Compound; Space group; Functional; Remark; Top optical phonon [cm⁻¹]
TiVSi4 (titanium vanadium silicide); No. 22; SevenNet-0 (machine-learned potential); without LO-TO splitting; 349
TiMoN2 (titanium molybdenum nitride); No. 164; PET-OMAD-S (machine-learned potential); without LO-TO splitting; 587
CuInSSe; No. 160; PBE; without LO-TO splitting; 318
SnGeSi4; Cm; PET-OMAD-S (machine-learned potential); without LO-TO splitting; 488
HfSnS4 (hafnium tin sulfide); No. 74; PET-OMAD-S (machine-learned potential); without LO-TO splitting; 328
FeCoNi intermetallic; No. 107; MACE-MPA-0 (machine-learned potential); without LO-TO splitting; 223
GaAl3PSb3; Cm; PBEsol; without LO-TO splitting; 403
Ni2Cu3 intermetallic; No. 71; EAM (force field); without LO-TO splitting; 251
VNbCN; No. 156; PBEsol; without LO-TO splitting; 701
ZnSiSb2; No. 160; PET-OMAD-S (machine-learned potential); without LO-TO splitting; 359
ZnSiN2; No. 156; PBE; without LO-TO splitting; 985
NiCu2Al3; P-3m1; EAM (force field); without LO-TO splitting; 275
In3GaTe4; P-1; PET-OMat-S (machine-learned potential); without LO-TO splitting; 116
CdZn2SSe2; No. 8; LDA; without LO-TO splitting; 316
WMo2S3Se3; No. 8; PET-OMAD-S+D3(BJ) (machine-learned potential); without LO-TO splitting; 431
TiCoNi2Al2 intermetallic; No. 38; EAM (force field); without LO-TO splitting; 312
YScInN3 (yttrium scandium indium nitride); No. 12; PET-OMat-S (machine-learned potential); without LO-TO splitting; 541
VSiC2; No. 160; PET-OMat-S (machine-learned potential); without LO-TO splitting; 754
GaAlAsSb; No. 160; PBE; without LO-TO splitting; 311
ScTaRuFe intermetallic; No. 99; SevenNet-l3i5 (machine-learned potential); without LO-TO splitting; 254
AgCuSn; I4/mmm; PET-MAD-S 1.6 (machine-learned potential); without LO-TO splitting; 169
In2Ga2AlAs5; R3m; PBE; without LO-TO splitting; 351
RhCo2; P-3m1; PBE; without LO-TO splitting; 273
YSc2N3 (yttrium scandium nitride); No. 71; r²SCAN; without LO-TO splitting; 557